Calculated properties

niobium(IV) oxychloride (P21/c) by r²SCAN+rVV10 → formation energy -2.13 eV atom⁻¹; vs observed: NbOCl2 (C2): formation enthalpy = -185 kcal/mol
Co2ZnRb2Se4 (P42/nnm) by r2SCAN → largest altermagnetic splitting between spin-up and spin-down bands 0.52 eV, average AM spin splitting 0.069 eV, energy gain of the most stable altermagnetic configuration over the lowest non-altermagnetic one 0.6 meV per magnetic atom
ReMoWB6 (P3m1) by r2SCAN → calculated E_g 0.00 eV
VCs3As2 (C2/c) by r²SCAN+rVV10 → maximum on-site magnetic moment 1.69 μ_B, spontaneous magnetization 0.10 T, absolute spin polarisation at the Fermi level 78 %, energy advantage of parallel spin alignment over the best alternative arrangement 8 meV per magnetic atom
PbGe2O6 (P-31m) by r2SCAN → magnetic moment per atom 0.00 Bohr magnetons per atom
Cs3TaS4 (Pnma) by an optimally tuned hybrid (PBE-based, with a spin-orbit correction) → calculated energy difference ΔE_g between the smallest direct and fundamental band gaps using the optimally tuned (OT) hybrid 0.00 eV
potassium borofluoride (I41/a) by r²SCAN+rVV10 → density 2.69 g cm⁻³, E_coh 5.07 eV atom⁻¹; vs observed: KBF4 (Pnma): density = 2.5 g/cm³ (printed as relative density)
CrMnLiO4 (Imma), start: r²SCAN by spin-polarised G₀W₀@r²SCAN (with PBEsol+U's spin-orbit coupling added) → spin–orbit-corrected G₀W₀(r²SCAN) bandgap 2.09 eV, CBM spin splitting (G0W0+SOC, r²SCAN starting point) 0.00 eV, E(lowest empty d) − E_CBM (G₀W₀/r²SCAN + SOC) 0.00 eV